Computed values

amorphous-phase Ga$_{2}$O$_{3}$, O atom (bonded to 3 Ga; 3.05 Å from the defect) at an O vacancy (charge 0; the missing O was bonded to 3 Ga; nearest metals Ga at 1.4 Å, Ga at 1.5 Å, Ga at 2.8 Å, Ga at 3.2 Å and Ga at 3.3 Å) / HSE06 on r2SCAN geometries (remark: such values missed their lab check; a learned potential made the glass) / ¹⁷O C_Q: 6.25 MHz
Ag in No. 225, (110)[001] shear loading, all other σ$_{ij}$ = 0 / DFT (r2SCAN) (remark: past the first instability in r2SCAN) / τ$_{true}$(γ = 17.5%): 6.32 GPa / τ$_{true}$(γ = 21%): 6.87 GPa / τ$_{true}$(γ = 23%): 6.93 GPa / τ$_{true}$(γ = 24.5%): 6.91 GPa / τ$_{true}$(γ = 26.2%): 6.75 GPa / τ$_{true}$(γ = 28%): 6.46 GPa
m-ZrO$_{2}$, Ge$_{\mathrm{Zr}}$–Ge$_{\mathrm{Zr}}$ pair, charge +1, spin 1/2, about Ci symmetry, nucleus: Zr with 7 O at 2.03 to 2.44 Å, 3.92 Å from the atom with the most spin, mean of 2 alike / hybrid DFT (HSE06) (remark: the isotropic part is numerically unsure by about 3 MHz; the isotropic part lacks core polarization) / ⁹¹Zr isotropic hyperfine coupling constant: -1.36 MHz
Ru(0001)/w-Al$_{0.67}$Sc$_{0.33}$N(0001)/Ru(0001) junction in short circuit, 8 cation planes thick, ordered alloy with zigzag chains of the rarer cation, hcp Ru strained to fit the film, abrupt single-domain model, with 2/3 N added for each outermost cation at its top interface, polarized away from the top interface / LDA on r2SCAN+rVV10 geometries (remark: the same calculation in HSE06 missed its lab check) / electron Schottky barrier height with polarization pointing away from the interface: 1.99 eV / electron barrier Φ$_{e}$ at the interface with positive bound polarization charge: 1.27 eV / hole SBH at the interface on the tail side of the polarization vector: 0.60 eV / hole injection barrier at the electrode to which the polarization points: 1.32 eV
zircon (ZrSiO$_{4}$), La$_{\mathrm{Zr}}$–H$_{\mathrm{i}}$ pair, charge state 0, C1 symmetry / HSE06 at r2SCAN's lattice / defect bond length d_H-O from a single-k-point calculation in the 96-site supercell: 0.991 angstrom / H···O distance from the defect's H to the nearest acceptor it faces (96-site supercell, single k-point): 1.848 angstrom
single Sb atom adsorbed at a close-packed step of Au(100) / r2SCAN+rVV10 (remark: this method missed its lab check on barriers) / upper-terrace diffusion barrier (hopping): 0.916 eV / ledge diffusion barrier, hopping at the foot of the step: 0.457 eV / step-descent barrier by hopping, from the upper step edge: 1.159 eV / Ehrlich–Schwoebel barrier for hopping (step-descent saddle energy minus terrace saddle energy): 0.177 eV / activation energy for step descent via the exchange mechanism, starting at the upper edge: 0.956 eV / Schwoebel barrier for exchange at the step edge (descent saddle less terrace saddle): -0.026 eV
reaction Mo((CH$_{3}$)$_{3}$CN)2(N(CH$_{3}$)$_{2}$)2* → Mo((CH$_{3}$)$_{3}$CN)2(N(CH$_{3}$)$_{2}$)* + N(CH$_{3}$)$_{2}$* on Mo(321) precovered with 7.8 O per nm², slab cell with a surface area of 1.67 nm² / rev-vdW-DF2 (remark: this method missed its lab check on clean surfaces' barriers; the layer rearranges into a higher form than its reference, and a lower one may exist; it may split as it lands) / reaction barrier measured from the adsorbed reactant: 0.56 eV
short-circuited Cr/PbZr$_{0.5}$Ti$_{0.5}$O$_{3}$/Cr heterostructure (tetragonal P4mm film, all layers (001)-oriented), 17 cation planes thick, ending in (Zr,Ti)O2, ordered alloy, bcc Cr strained to fit the film, abrupt single-domain model, planes counted from the interface that the polarization points away from / r2SCAN+rVV10 (remark: not checked against measurements) / mean Bader charge per cation in cation plane 1: 2.32 e / mean Bader charge per cation in cation plane 2: 1.40 e / mean Bader charge per cation in cation plane 3: 2.46 e / mean Bader charge per cation in cation plane 4: 1.40 e / mean Bader charge per cation in cation plane 5: 2.46 e / mean Bader charge per cation in cation plane 6: 1.40 e
N on Si's site near the interface of pseudomorphic Si0.5Ge0.5 on Si(001), distance from interface 1 into the Si: 3.1 Å / HISS (remark: one site in one model; one charge is only metastable; the same calculation in HSE06 missed its lab check) / E(+1/0) − E$_{V}$, with E$_{V}$ of Si$_{0.5}$Ge$_{0.5}$: -0.07 eV
CH$_{3}$CH$_{2}$I(ads) → CH$_{2}$CH$_{2}$I(ads) + H(ads) on Rh(111) with 1.3 nm⁻² of preadsorbed hexafluoroacetylacetonate, 1.57 nm² cell, hfac: hexafluoroacetylacetonate / RPBE//rev-vdW-DF2 (remark: the clean surface's cell may differ in width; further bonds break past the saddle) / change in apparent activation energy relative to the clean surface, both measured from the gas phase: 0.69 eV
antipolar orthorhombic (Pbca) HfO2 with Y on 6.25% of the cation sites and Ta on 6.25% of the cation sites, clamped to the polar phase's (001) plane at +2% biaxial strain, in its own lowest orientation, one quasi-random Hf28Y2Ta2O64 cell / DFT-PBEsol (remark: not checked against measurements) / pseudocubic short-axis length: 4.925 angstrom / median of the three pseudocubic lattice parameters: 5.130 angstrom / longest pseudocubic axis: 5.340 angstrom
Ir in No. 225, randomly distributed substitutional Cu on Ir sites, N$_{defects}$/N$_{sites}$ = 12.0/100 / DFT-PBEsol / minimum interatomic distance r$_{min}$ for Cu-Cu pairs: 2.59 angstrom / closest Cu···Ir contact: 2.65 angstrom / minimum interatomic distance r$_{min}$ for Ir-Ir pairs: 2.61 angstrom
freestanding 1L h-BN, one impact of a neutral 15 eV Ar atom, incident along the normal, aimed at a point 0.1 Å from the highest B atom, on a line that passes 0.10 Å from B at the top and 1.38 Å from N at the top, slab at 0 K / r2SCAN molecular dynamics (remark: one trajectory, not a mean) / kinetic energy of the retained atoms at the end of the 193 fs run: 7.09 eV / net potential energy gained by the end of the 193 fs simulation: 6.18 eV / time-integrated power lost through damping to the surrounding solid at the end of the 193 fs trajectory: 0.93 eV
CHNH$_{2}$* → CNH$_{2}$* + H* on Co/Si-terminated CoSi$_{2}$(110) / r2SCAN+rVV10//rev-vdW-DF2 (remark: not checked against measurements) / Δ$_{r}$E for separately adsorbed species: 0.45 eV
vitreous ZnSnO$_{3}$, reaction Zn-O + NH3 → Zn-NH2 + H-O of one molecule with one Zn-O bond, lowest of all such bonds tested / r2SCAN+rVV10 (remark: this method missed its lab check on reaction energies; a learned potential made the glass; the search is unsure in glasses with a metal; the attacked bond doesn't fully break; includes a lasting rearrangement of the glass) / energy change on reaction, starting from the free gas and the gas-free glass (negative when favoured): 0.15 eV
gaseous NbF3Cl2, name: dichlorotrifluoroniobium / G0W0@ωB97X-D3(BJ)//ωB97X-D3(BJ) (remark: not checked against measurements) / vertical ionization energy from occupied level 7 (counted from the HOMO, degenerate levels as one): 15.1 eV / vertical ionization energy from occupied level 8 (counted from the HOMO, degenerate levels as one): 15.4 eV / vertical ionization energy from occupied level 9 (counted from the HOMO, degenerate levels as one): 16.5 eV / vertical ionization energy from occupied level 10 (counted from the HOMO, degenerate levels as one): 16.9 eV / vertical ionization energy from occupied level 11 (counted from the HOMO, degenerate levels as one): 17.2 eV / vertical ionization energy from occupied level 12 (counted from the HOMO, degenerate levels as one): 17.7 eV